compound; symmetry; system; theory; remark; result; measured
BaLa2Ru; R3m, no. 160; -; PBEsol; -; DOS within ~0.2 eV of E_F 0.729 states/eV per atom; -
TiZr2Si2; P4/mbm, no. 127; -; WC; doubtful: it includes the strain energy of another functional's geometry; formation energy -0.9 eV per atom; -
Mn2F3I; Cm; -; HSE06+D3; not the ground state; calculated VBM–CBM gap 4.1 eV; -
NbRh2Al3; P4/mmm, no. 123; -1% biaxial strain parallel to (001); PBEsol; -; "DOS within ~0.2 eV of E_F 0.379 states/eV per atom; strain energy 2.554 meV per atom; mean biaxial stress (tension positive) -3.012 GPa"; -
Sc3GaO6; Cmc21, no. 36; pressure: 12 GPa; r2SCAN; -; "a 8.119 angstrom; cell parameter along the b axis 10.17 angstrom; c lattice constant 5.036 angstrom; crystal density 4.803 g/cm3; average nearest-neighbor distance ⟨d_NN⟩ 1.923 angstrom; average distance from the Sc site to its 7 nearest neighbors 2.151 angstrom"; -
HfTa3Rh4; Cm, no. 8; +1.6% biaxial strain parallel to (001); PBEsol; -; "longest Rh–X distance (X = first-shell neighbor) 3.234 angstrom; strain component in the direction normal to (001) -1.320 %"; -
CaAl2S4; P-42m, no. 111; -; HSE06; -; electron effective mass 0.32 m_e; -
Cd2Zn3Se4Te; R3m, no. 160; -; r2SCAN; -; calculated VBM–CBM gap 0.3 eV; -
SrMgO2; P4/nmm, no. 129; -; HSE06; -; calculated VBM–CBM gap 4.8 eV; -
SrAl2O4; P21/m, no. 11; -; r2SCAN; -; formation energy -3.3 eV per atom; SrAl2O4 (SOL-A): formation enthalpy -559.4 kcal/mol (298 K)
InGaSb2; P-4m2; +1.8% shear strain between [110] and [001]; LDA; -; "strain energy 0.951 meV per atom; σ_shear 0.563 GPa"; -
Al2PtPd; P4/mmm, no. 123; -; HSE06; -; formation energy -1.1 eV per atom; -
TaWSe3S; Pm, no. 6; +0.75% biaxial strain parallel to (001); r2SCAN+D3(BJ); -; "DOS within ~0.2 eV of E_F 0.449 states/eV per atom; strain energy 1.780 meV per atom; mean biaxial stress (tension positive) 1.813 GPa"; -
YAuNi; Imma, no. 74; -; LDA; -; average volume per atom 17 A^3/atom; -
YNi3Zn2; P6/mmm, no. 191; -; r2SCAN; -; "crystal density 7.622 g/cm3; average nearest-neighbor distance ⟨d_NN⟩ 2.503 angstrom; a 5.101 angstrom; c lattice constant 3.826 angstrom; average distance from the Zn site to its 6 nearest neighbors 2.414 angstrom"; -
HgZn3SeTe3; Pmm2, no. 25; -; RS-DDH; -; calculated VBM–CBM gap 1.1 eV; -